Calculated properties

MgCdSn2P4 [I-4] | r2SCAN+rVV10 and r2SCAN | max. longitudinal piezo coefficient e 0.14 C m⁻² | max. longitudinal piezo coefficient d 1.8 pC/N | largest shear piezoelectric strain coefficient 3.2 pC/N | unsigned hydrostatic piezo coefficient d<sub>h</sub> 0.0 pC/N | max. longitudinal piezo voltage constant g 17.2 mV m/N | largest electromechanical coupling k_t² 0.2 %
triclinic SrCoRhO<sub>6</sub> [P1, #1] | r2SCAN+U and HSE06 | max. longitudinal piezo coefficient e 0.21 C m⁻² | max. longitudinal piezo coefficient d 2.5 pC/N | largest shear piezoelectric strain coefficient 9.0 pC/N | unsigned hydrostatic piezo coefficient d<sub>h</sub> 1.4 pC/N | max. longitudinal piezo voltage constant g 13.7 mV m/N | largest electromechanical coupling k_t² 0.1 %
orthorhombic calcium peroxide [Pna2<sub>1</sub>, #33] | DFT-r2SCAN | max. longitudinal piezo coefficient e 0.29 C m⁻² | max. longitudinal piezo coefficient d 2.5 pC/N | largest shear piezoelectric strain coefficient 2.6 pC/N | unsigned hydrostatic piezo coefficient d<sub>h</sub> 1.2 pC/N | max. longitudinal piezo voltage constant g 29.7 mV m/N | largest electromechanical coupling k_t² 0.7 %
rhombohedral YScCr<sub>2</sub>O<sub>6</sub> [R3, #146] | r2SCAN+U and HSE06 | max. longitudinal piezo coefficient e 2.11 C m⁻² | max. longitudinal piezo coefficient d 13.2 pC/N | largest shear piezoelectric strain coefficient 13.5 pC/N | unsigned hydrostatic piezo coefficient d<sub>h</sub> 8.0 pC/N | max. longitudinal piezo voltage constant g 81.8 mV m/N | largest electromechanical coupling k_t² 13.8 %
orthorhombic BeSiN2 [Pna21] | DFT-r2SCAN | max. longitudinal piezo coefficient e 0.39 C m⁻² | max. longitudinal piezo coefficient d 0.8 pC/N | largest shear piezoelectric strain coefficient 0.9 pC/N | unsigned hydrostatic piezo coefficient d<sub>h</sub> 0.1 pC/N | max. longitudinal piezo voltage constant g 10.1 mV m/N | largest electromechanical coupling k_t² 0.3 %
CrSnMoO6 [P42nm] | r2SCAN+U and HSE06 | max. longitudinal piezo coefficient e 0.22 C m⁻² | max. longitudinal piezo coefficient d 0.7 pC/N | largest shear piezoelectric strain coefficient 1.7 pC/N | unsigned hydrostatic piezo coefficient d<sub>h</sub> 0.0 pC/N | max. longitudinal piezo voltage constant g 5.3 mV m/N | largest electromechanical coupling k_t² 0.1 %
SrZnF4 [Cmc21] | DFT-r2SCAN | max. longitudinal piezo coefficient e 0.55 C m⁻² | max. longitudinal piezo coefficient d 14.1 pC/N | largest shear piezoelectric strain coefficient 37.9 pC/N | unsigned hydrostatic piezo coefficient d<sub>h</sub> 2.2 pC/N | max. longitudinal piezo voltage constant g 99.3 mV m/N | largest electromechanical coupling k_t² 2.7 %
tetragonal magnesium indium telluride [P-42m, #111] | r2SCAN+rVV10 and r2SCAN | max. longitudinal piezo coefficient e 0.19 C m⁻² | max. longitudinal piezo coefficient d 4.5 pC/N | largest shear piezoelectric strain coefficient 8.2 pC/N | unsigned hydrostatic piezo coefficient d<sub>h</sub> 0.0 pC/N | max. longitudinal piezo voltage constant g 47.0 mV m/N | largest electromechanical coupling k_t² 0.7 %